At the DFT-r2SCAN level, a neutral oxygen vacancy (Vac_O) (1-fold site) in SrHfV₂O₈ (No. 164) (36-atom simulation cell) (remark: doubtful) shows a net spin magnetisation per cell of 2 Bohr magnetons and a largest local spin magnetic moment μ_spin of 1.287 Bohr magnetons.
According to DFT-PBEsol, nitrogen at the oxygen position (NO) (site 4 of 4) in YScTa₂O₈ (No. 5) (site fraction 1/16) has a calculated widest gap in the density of states around EF of 2.586 eV and a calculated HOMO-LUMO gap of 0.429 eV.
According to DFT-r2SCAN, Co₂Cu₂Al (No. 139) (remark: doubtful: it relaxed to a cell whose proportions differ from the given one's by over 8%; without LO-TO splitting) has a top zone-centre optical mode of 360 cm-1.
At the TM level, a neutral niobium vacancy (VNb) in TiNbCo₄Al₂ (No. 115) (32-atom simulation cell) shows a D(E) averaged from about 0.4 eV below to about 0.4 eV above EF of 0.759 states/eV per atom.
At the DFT-r2SCAN level, a neutral Sn vacancy in CdSn2Te3 (I4/mmm) (30-atom cell) shows an average nearest-neighbor outward relaxation at the defect site of 0.047 Å and a maximum host-atom displacement of 0.193 Å.
At the DFT-r2SCAN level, neutral gallium on the magnesium site (GaMg) in Mg₃Y₃PdGa₂ (No. 157) (27-atom simulation cell) shows an average nearest-neighbor outward relaxation at the defect site of -0.040 Å and a maximum host-atom displacement of 0.109 Å.
According to v2-sregTM, ZrAu₂Al₂(100) surface (No. 129) (slab thickness = 8.1 Å) has a D(E) averaged from about 0.2 eV below to about 0.2 eV above EF of 0.619 states/eV per atom.
According to DFT-r2SCAN, cobalt at the palladium position (CoPd) in Ti₆PdIn (No. 200) (site fraction 1/4) has a D(E) averaged from about 0.4 eV below to about 0.4 eV above EF of 1.206 states/eV per atom.
According to DFT-HSE06, VPd₁₂ (No. 204) has a bulk modulus of 162 GPa.
According to DFT-HSE06, Cs₃K₂AuAs₂ (No. 166) has a length of lattice vector a of 6.072 Å and a unit cell dimension c of 27.91 Å.
At the DFT-r2SCAN level, Te substituting for S (site 1 of 4) in In3GaS4 (P2/m) (1 in 16) shows a ΔE_sub of 0.97 eV.
According to DFT-HSE06, KNaC₂(010) surface (No. 62) (slab thickness = 13.6 Å) has a surface formation energy of 0.43 J/m2.
According to DFT-HSE06, Sr₃Ca₅Ni₂S₁₂ (No. 155) has a harmonic average of the effective mass of holes over crystal directions of 0.617 m₀ and an E_mix (ref. Ca₄NiS₆ and Sr₄NiS₆, both R-3c) of -1.382 meV per atom.
According to rev-vdW-DF2, an isolated sheet of HfTaV₂S₈ (No. 10) (N = 2 layers) has a cleavage energy Ecl of 0.41 J/m2.
According to DD-r²SCANH, bismuth at the lead position (BiPb) (site 1 of 2) in SrCaPb₂Te₄ (No. 10) (site fraction 1/8) (remark: doubtful: a hybrid seldom loses a moment, so this one has probably kept a false state from its start) has a calculated widest gap in the density of states around EF of 1.441 eV, a calculated HOMO-LUMO gap of 0.000 eV, a net spin magnetisation per cell of 0.000 Bohr magnetons and a largest local spin magnetic moment μ_spin of 0.000 Bohr magnetons.
According to DFT-r2SCAN, LiZn₇Ag₆ (No. 38) has a D(E) averaged from about 0.4 eV below to about 0.4 eV above EF of 0.239 states/eV per atom and an E_mix (ref. Li₄Ag₃ and Zn₄Ag₃, both I4/mmm) of -31.68 meV per atom.
According to DFT-r2SCAN, Ge substituting for P (next to 4 Ga) in InGa2P2Sb (Imm2) (1 in 10) has a length of lattice vector a of 4.023 Å, a unit-cell edge length b of 4.146 Å, a unit cell dimension c of 17.88 Å, an average nearest-neighbor distance at the 4-coordinate dopant site of 2.446 Å and a relative variation of the volume per atom of 0.611 %.
At the DFT-PBEsol level, Ba2PtAuAl4 (Amm2) (remark: without LO-TO splitting) shows a top zone-centre optical mode of 336 cm-1.
At the DFT-HSE06 level, Rb4GaI5 (I4) shows a calculated minimum vertical band gap of 4.110 eV.
According to WC, the (110) surface of CoCu3Al4 (P4/mmm) (4.1 Å film) has a WF of 4.51 eV.
At the DFT-r2SCAN level, sulfur at the oxygen position (SO) in BaRhSbO₆ (No. 149) (dopant: S, 5.56%) shows a length of lattice vector a of 5.318 Å, a unit cell dimension c of 5.820 Å, an average nearest-neighbor distance at the 2-coordinate dopant site of 2.352 Å and a relative variation of the volume per atom of 2.566 %.
At the vdW-DF3-opt1 level, neutral silicon on the tin site (SiSn) (site 4 of 4) in Si₃GeSn₂ (No. 156) (36-atom simulation cell) shows a D(E) averaged from about 0.4 eV below to about 0.4 eV above EF of 0.188 states/eV per atom.
According to DFT-PBEsol, the (101) surface of WMo4Si3 (I4/mcm) (10.9 Å film) has a surface formation energy of 2.59 J/m2.
At the DFT-r2SCAN level, a neutral titanium vacancy (VTi) (site 3 of 4) in Ti₅Nb₃C₄ (No. 8) (24-atom cell, chemical potentials of the pure elements) shows a formation energy of 4.33 eV.
According to HSEsol, Ga₂AlSb₃(100) surface (No. 36) (slab thickness = 6.5 Å) has an E_vac − E_VBM of 5.42 eV.
At the r²SCAN+rVV10 level, neutral sulfur on the platinum site (SPt) (next to 4 Se and 2 Te) in Pt₄SSe₅Te₂ (No. 6) (24-atom simulation cell) shows a D(E) averaged from about 0.4 eV below to about 0.4 eV above EF of 0.233 states/eV per atom.
According to DFT-r2SCAN, carbon at the arsenic position (CAs) (site 1 of 2) in RuAsSe (No. 4) (site fraction 1/12) has a ΔE_sub of 3.85 eV.
According to TPSS, Ge₂Si(100) surface (No. 4) (11.7 Å thick hydrogen-passivated film) has a CBM depth below vacuum of 3.72 eV.
According to DFT-PBEsol, Pb₆S₅Te (No. 10) (remark: doubtful: the gap is so narrow that the bands may be crossed or inverted) has a calculated minimum vertical band gap of 0.070 eV.
At the optPBE-vdW level, Au₂HgSiSTeSe₂ (No. 8) (remark: doubtful: it relaxed to a cell whose proportions differ from the given one's by over 8%) shows an average volume per atom of 27.3 Å³ per atom.
At the DFT-r2SCAN level, Li substituting for Ti in NiAs-type TiSe (P63/mmc) (1 in 18) shows a length of lattice vector a of 3.483 Å, a unit cell dimension c of 6.621 Å, an average nearest-neighbor distance at the 6-coordinate dopant site of 2.591 Å and a relative variation of the volume per atom of 1.389 %.
According to DFT-r2SCAN, the (110) surface of Nb4Mo3Cr (P4/mmm) (6.7 Å film) has a largest local spin magnetic moment μ_spin of 2.865 Bohr magnetons.